Simulation summary

Q: What does r2SCAN ΔSCF give for a Ti atom (bonded to 6 N at 2.09 to 2.13 Å; 4.2 Å into the electrode from the electrode's outer plane) in a stack of amorphous HfO₂ sandwiched between TiN(001) electrodes (remark: atoms' shifts narrowly missed their lab check; one small model of the interface; the stack has a lower, rebuilt form)?
A: The BE(Ti 2p3/2) from the Fermi level after calibration against a single measured line is 455.17 eV and the XPS binding-energy shift of Ti 2p referenced to the average line in the electrode's interior is -0.01 eV.

Q: What does r2SCAN ΔSCF on r2SCAN+rVV10 geometries give for a surface Ti atom (bonded to 5 N, and to Si of the adsorbate; level with the adsorbate-free surface's top heavy atom) beside the adsorbed product of the step SiMe2(NMe2)2 → SiMe2(NMe2)* + NMe2* on bare TiN (100) substrate (adsorbed at a surface density of 0.86 × 10¹⁴ per cm²) (remark: its lab check passed, but had no case like this; its calibration, in a metal, may not carry over; the product may have lower forms)?
A: The Ti 2p3/2 core-electron binding energy (CEBE) from EF on a scale anchored to one measured line is 454.78 eV.

Q: What does RPBE ΔSCF on r2SCAN+rVV10 geometries give for a surface Ti atom (bonded to H and 8 Si, and to Si of the adsorbate; 0.1 Å above the adsorbate-free surface's top heavy atom; one of 3 alike) beside intact adsorbed Si2H6 on bare C54-TiSi2(001) (coverage 0.64 per nm²) (remark: its lab check passed, but had no case like this; the thin slab distorts; the surface is metastable, as it has a lower form; partly dissociated, with a bond stretched by over 18%; its calibration, in a metal, may not carry over; at best metastable, as a reacted form is lower)?
A: The Ti 2p3/2 core-electron binding energy (CEBE) from EF on a scale anchored to one measured line is 453.89 eV.